DFT results

amorphous In-Ga-Zn oxide (In:Ga:Zn = 4:1:1), In atom (bonded to 5 O and 1 H; to 5 O without the defect; 2.10 Å from the defect) at an O vacancy holding two H (charge 0; as two H on metals; the missing O was bonded to 3 In and 1 Zn; nearest metals In at 2.1 Å, In at 2.1 Å, In at 2.1 Å, In at 3.3 Å and In at 3.8 Å) by r²SCAN (remark: such values missed their lab check, which had only other elements; a learned potential made the glass; includes a lasting rearrangement of the glass) => C_Q(¹¹⁵In) -119 MHz, quadrupole asymmetry parameter η 0.33
a-In–Ga–Zn–O with cation ratio In:Ga:Zn = 3:1:1, In atom (bonded to 6 O at 2.13 to 2.20 Å), non-defective cell, melt-quench realization 1 by LAK on r2SCAN geometries (remark: such values missed their lab check, which had only other elements; a learned potential made the glass; the sign means little, as η is near 1) => C_Q(¹¹⁵In) -123 MHz